Simulation summary

- defect complex of an oxygen vacancy and an added selenium atom near the a-SiO2/a-InGaZnO4 heterointerface (model 2), z = 1.2 Å into amorphous InGaZnO4, with z = 0 at interface 1: HSE06 hybrid DFT (remark: one site in one model; this method missed its lab check) isotropic Se-77 hyperfine coupling constant of the atom with the largest spin density, charge state +1 232.8 MHz